Simulation summary

formula  space group  system  functional  remark  result  measured
hexagonal In₂ZnS₄  P3̄m1  -  HSE06+D3(BJ)  doubtful: the run may have ended in a false, metastable or unconverged electronic or spin state  computed widest gap near the Fermi level 1.044 eV; computed gap between filled and empty levels 1.044 eV  In2ZnS4 (layered): band gap 2.96 eV (77 K, E perpendicular to c, reflectivity)
monoclinic In₅GaP₆ (indium gallium phosphide)  Cm  neutral In-site vacancy (site 3 of 5), 36 atoms/cell  HSE06  -  computed widest gap near the Fermi level 1.249 eV; computed gap between filled and empty levels 0.000 eV  -
orthorhombic BaLa₂Te₄ (barium lanthanum telluride)  Cmcm  Bi substituting for Te (next to 2 Ba and 2 La), on 1 of 16 sublattice sites  HSEsol  -  computed widest gap near the Fermi level 0.726 eV; computed gap between filled and empty levels 0.726 eV; net spin moment of the cell 1 μB; largest spin moment on one atom 0.451 μB  -
tetragonal ordered AlP₀.₂₅As₀.₇₅  I4̄2m  Ge substituting for P, on 1 of 5 sublattice sites  PBEsol  -  computed widest gap near the Fermi level 1.060 eV; computed gap between filled and empty levels 0.000 eV  -
orthorhombic KPO₂F₂  Pnma  As substituting for P, on 1 of 4 sublattice sites  PBE0  -  computed widest gap near the Fermi level 7.208 eV; computed gap between filled and empty levels 7.208 eV  -
monoclinic ordered W₀.₇₅Mo₀.₂₅Se₀.₇₅Te₁.₂₅  Cm  Bi substituting for Se (site 3 of 3), on 1 of 6 sublattice sites  M06-SX  -  computed widest gap near the Fermi level 0.763 eV; computed gap between filled and empty levels 0.000 eV  -
tetragonal ordered Mg₀.₂₅Cd₀.₂₅Zn₀.₅O  I4̄  neutral Zn-site vacancy (site 1 of 2), 32 atoms/cell  HSE06  -  computed widest gap near the Fermi level 1.690 eV; computed gap between filled and empty levels 1.690 eV; net spin moment of the cell 2 μB; largest spin moment on one atom 0.473 μB  -
lithium niobite (NbLiO₂)  -  Re substituting for Li, on 1 of 8 sublattice sites  HSE06  -  computed widest gap near the Fermi level 1.296 eV; computed gap between filled and empty levels 1.296 eV  -
Sn₂La₂O₇ pyrochlore  -  Y substituting for La, on 1 of 8 sublattice sites  CAM-B3LYP  -  computed widest gap near the Fermi level 7.529 eV; computed gap between filled and empty levels 7.529 eV  undoped Sn2La2O7 (cubic, Fd-3m): optical gap 3.93 eV (hydrothermal powder, 13 nm crystallites, from absorption edge, UV-vis diffuse reflectance)
M'-TaLuO₄  -  Au substituting for Ta, on 1 of 4 sublattice sites  HSE06  doubtful  computed widest gap near the Fermi level 3.147 eV  -
orthorhombic NaCuZrTe₃ (sodium copper zirconium telluride)  Pnma  Sb substituting for Te (next to 2 Na and 3 Zr), on 1 of 24 sublattice sites  HSE06  -  computed widest gap near the Fermi level 0.233 eV; computed gap between filled and empty levels 0.000 eV  -
rhombohedral Cs₂K₂ZnSb₂ (cesium potassium zinc antimonide)  R3̄m  -  PBEsol  -  computed widest gap near the Fermi level 0.982 eV; computed gap between filled and empty levels 0.982 eV  -